monoclinic Mg2PtAu6 (C2/m) by r2SCAN => formation energy -0.38 eV per atom
orthorhombic Y6PtCu2 (Immm) by r2SCAN => formation energy -0.39 eV per atom